Calculated properties

the aqueous cleavage of the Si-O bond of SiF3-OSi(OSiH3)3 (a cluster model of SiO2) by H3PO4 (3 further explicit waters, etchant at 1 mol/L, associative path) was studied in r²SCAN-D4/SMD//B3LYP-D4 (remark: this method missed its lab check), where its free energy of intermediate 1 (adduct) at 25 °C with respect to the separated reactants equals -0.2 kJ mol⁻¹. the aqueous cleavage of the Si-O bond of Si(OPO(OH)2)(OSiH3)2-OSiH3 (a cluster model of SiO2) by HF2⁻ (3 extra explicit H2O, [etchant] = 1 M, associative pathway) was studied in ωB97M-V/C-PCM//B3LYP-D4 (remark: this method missed its lab check), where its free energy of intermediate 1 (adduct) at 25 °C with respect to the separated reactants equals -9.1 kJ mol⁻¹. Within PBE0-D3(BJ)/SMD//B3LYP-D4, the aqueous cleavage of the Si-Si bond of SiF2-Si on an edge of a ten-atom cage cut from silicon and capped with H, as on a (100) face (a cluster model of silicon) by NH2O⁻ (3 further explicit waters, etchant at 1 mol/L, associative path) (remark: this method missed its lab check) is found to have a free energy of intermediate 1 (adduct) at 25 °C with respect to the separated reactants of -37.4 kJ mol⁻¹, a Gibbs energy of the Si–O bond-forming transition state (TS2) at 25 °C measured from the reactants at infinite separation of -3.9 kJ mol⁻¹, a free energy of intermediate 2 (an adduct) with respect to the isolated reactants at 25 °C of -12.6 kJ mol⁻¹, a relative free energy ΔG of the adduct INT3 at 25 °C with the separated reactants as reference of -38.2 kJ mol⁻¹, a ΔG_INT4 relative to infinitely separated reactants (bond cleaved, new group on the centre), 25 °C of -44.9 kJ mol⁻¹ and a Gibbs free energy of TS5 (H transfer) relative to the separated reactants at 25 °C of -40.6 kJ mol⁻¹. Within ωB97M-V/SMD//B3LYP-D4, Ge–Si bond oxidation by H2O2 in aqueous solution for the Ge(OSiH3)2(SiH3)-SiH3 cluster model of SiGe beneath its native oxide (3 additional explicit water molecules, 1 M etchant, stepwise oxidation) (remark: this method missed its lab check) is found to have a ΔG(IM1) vs. separated reactants (bond intact, 25 °C) of 80.0 kJ mol⁻¹, a G(INT2) − G(separated reactants) at 25 °C (bond cleaved, no new bond in its place) of 55.3 kJ mol⁻¹ and a Gibbs energy of the third transition state relative to the separated reactants (Ge-O forms, O-O breaks and 2 H transfers, 25 °C) of 84.9 kJ/mol. aqueous B-O scission with H3PO4 as the etching species (B(OH)2-OB(OH)2 cluster for B2O3) (3 extra explicit H2O, [etchant] = 1 M, associative pathway) was studied in ωB97M-V/SMD//B3LYP-D4 (remark: this method missed its lab check), where its free energy of intermediate 1 (adduct) at 25 °C with respect to the separated reactants equals 34.1 kJ mol⁻¹. Si-Si bond cleavage in Si(OH)3-SiH2OH (a cluster model of silicon) by F⁻ in aqueous solution (3 extra explicit H2O, [etchant] = 1 M, associative pathway) was studied in LC-ωPBE-D3(BJ)/SMD//B3LYP-D4 (remark: this method missed its lab check), where its free energy of intermediate 1 (adduct) at 25 °C with respect to the separated reactants equals 27.5 kJ mol⁻¹. the aqueous oxidation of the Si-Sn bond of SiH2(OH)-SnH3 (a cluster model of SiGeSn) by H2O2 (3 further explicit waters, etchant at 1 mol/L, multistep oxidation) was studied in ωB97M-V/SMD//B3LYP-D4 (remark: this method missed its lab check), where its free energy of intermediate 1 (adduct) at 25 °C with respect to the separated reactants equals 75.6 kJ mol⁻¹, its free energy of intermediate 2 (an adduct) with respect to the isolated reactants at 25 °C equals 35.4 kJ mol⁻¹ and its Gibbs free energy of TS3 relative to separated reactants, Sn-O formation with Si-Sn and O-O cleavage and H transfer, at 25 °C equals 74.6 kJ mol⁻¹. Within ωB97M-V/SMD//B3LYP-D4, the aqueous cleavage of the Hf-N bond of Hf(NH2)3-NHHf(NH2)3 (a cluster model of a nitrogen-rich nitride of Hf) by F⁻ (3 extra explicit H2O, [etchant] = 1 M, incoming ligand coordinates to the metal first) (remark: this method missed its lab check; includes the metal's uptake of water; the metal may hold too few waters; forms with a further bridge, which can be much lower, were left out) is found to have a G_rel of the 1st intermediate (intact bond, new metal-bound group other than H2O, T = 25 °C, referenced to separated reactants) of -328.4 kJ mol⁻¹, a ΔG of TS2 vs. separated reactants (H transfer, 25 °C) of -296.8 kJ mol⁻¹, a ΔG of the second intermediate vs. separated reactants (bond intact, new ligand other than H2O on the metal, 25 °C) of -308.6 kJ mol⁻¹ and a ΔG(separated reactants → Hf-N cleavage TS3) at 25 °C of -272.4 kJ mol⁻¹. the Si(SiH3)(SnH3)(OH)-H + CH3CO3H reaction in water (Si-H bond oxidation, SiGeSn cluster model) (3 additional explicit water molecules, 1 M etchant, stepwise oxidation) was studied in r²SCAN-D4/SMD//B3LYP-D4 (remark: this method missed its lab check), where its free energy of intermediate 1 (adduct) at 25 °C with respect to the separated reactants equals 43.5 kJ mol⁻¹, its G_rel of the 2nd TS (2 H transfers, T = 25 °C, zero at isolated reactants) equals 60.5 kJ mol⁻¹, its free energy of intermediate 2 (an adduct) with respect to the isolated reactants at 25 °C equals 32.2 kJ mol⁻¹ and its Gibbs energy of the third transition state relative to the separated reactants (H-O forms, Si-H breaks, O-O breaks and 3 H transfers, 25 °C) equals 51.9 kJ/mol. H3PO4-assisted water cleavage of the B–N bond, BN cluster model B(OH)2-NHBH2, aqueous (3 extra explicit H2O, [etchant] = 1 M, associative pathway) was studied in LC-ωPBE-D3(BJ)/SMD//B3LYP-D4 (remark: this method missed its lab check), where its free energy of intermediate 1 (adduct) at 25 °C with respect to the separated reactants equals 55.1 kJ mol⁻¹. Within r²SCAN-D4/SMD//B3LYP-D4, the aqueous-phase reaction Si(SiH3)(SnH3)(OH)-SiH3 + HF2⁻ (Si–Si cleavage, SiGeSn cluster model) (3 extra explicit H2O, [etchant] = 1 M, associative pathway) (remark: this method missed its lab check) is found to have a free energy of intermediate 1 (adduct) at 25 °C with respect to the separated reactants of 20.7 kJ mol⁻¹, a ΔG(separated reactants → Int2) at 25 °C, with the bond cleaved and a new substituent on the central atom of 68.5 kJ mol⁻¹ and a Gibbs energy ΔG of transition state 3 (hydrogen transfer step) with respect to infinitely separated reactants at 25 °C of 65.3 kJ mol⁻¹. Within ωB97M-V/SMD//B3LYP-D4, the aqueous oxidation of the Ge-Si bond of Ge(OH)2F-SiH3 (a cluster model of SiGe) by peracetic acid (3 further explicit waters, etchant at 1 mol/L, multistep oxidation) (remark: this method missed its lab check) is found to have a free energy of intermediate 1 (adduct) at 25 °C with respect to the separated reactants of 40.5 kJ mol⁻¹, a Gibbs energy of the second transition state relative to the separated reactants (Si-O forms and Ge-O breaks, 25 °C) of 66.8 kJ/mol, a relative Gibbs free energy of intermediate 2 vs. separated reactants, target bond still intact, at 25 °C of 59.0 kJ mol⁻¹ and a Gibbs energy of the third transition state relative to the separated reactants (Ge-O forms, Ge-Si breaks, O-O breaks and H transfer, 25 °C) of 62.3 kJ/mol.